[HSE06 ΔSCF on r²SCAN geometries] amorphous In-Ga-Zn oxide (In:Ga:Zn = 2:2:1), O atom (neighbours Ga at 1.95 Å (which has 5 O), Zn at 2.09 Å (5 O), In at 2.11 Å (5 O), In at 2.15 Å (6 O)), defect-free, quenched sample 6 (remark: not checked against measurements; a learned potential made the glass): core-level O 1s binding-energy shift (relative to its element's mean in the defect-free film) = -0.12 eV